[transition-state theory on HSE06-D3(BJ)//r2SCAN+rVV10] amorphous SiO2 surface bearing 4.1 OH groups per nm², reaction O-H* + RuO4 → O-RuO3(OH)* at a full inhibitor layer of 2,2,6,6-tetramethyl-3,5-heptanedione (enol) (bound by Hthd + OH* → C11H19O2* + H2O; 1.4 per nm²), 1.45 nm² supercell, gas pressure 10 Pa (remark: not checked against measurements; one patch of a glass that a learned potential made; the reference layer relaxed to a lower form; the slab has a lower form; with estimated vibrations): log10 of the forward rate constant from the adsorbed state (s⁻¹) at 250 °C = -3.5